First-principles data

DFT (r2SCAN) predicts that Ac3VO7 [P63] has a bulk modulus of 99 GPa. DFT (r2SCAN) gives Hf3Ti3N5 [Cm] a bulk modulus of 239 GPa. r2SCAN+rVV10 predicts that RbBa2BiO [P4/mmm] has a bulk modulus of 38 GPa. DFT (r2SCAN) gives CsAu5 [P6/mmm] a bulk modulus of 72 GPa. DFT (r2SCAN) gives SrRh [Cmcm] a bulk modulus of 51 GPa. DFT (r2SCAN) predicts that Ir4Cu [P-3m1] has a bulk modulus of 321 GPa. DFT (r2SCAN) gives K3Cu2GeP3 [Cmcm] a bulk modulus of 47 GPa. r2SCAN+U gives MnUO4 [Imma] a bulk modulus of 91 GPa. r2SCAN+rVV10 predicts that Ni2SnSb [Pmmn] has a bulk modulus of 133 GPa. DFT (r2SCAN) gives zinc-blende AlP a bulk modulus of 90 GPa. Experimentally, AlP (F-43m) has a bulk modulus of 95 GPa. r2SCAN+rVV10 gives LiNbIrAl [F-43m] a bulk modulus of 184 GPa. DFT (r2SCAN) gives AlReO4 [C2/m] a bulk modulus of 264 GPa.